Calculated properties

Within DFT (r2SCAN), an added Mg atom in TiSi2 (Fddd) (having taken the site of one Si, which it pushed off) is found to have a μ(Mg) of 0 μB, a defect relaxation volume of 25.9 Å3, a shortest magnesium-silicon distance of 2.54 angstrom and a shortest magnesium-titanium distance of 2.58 angstrom.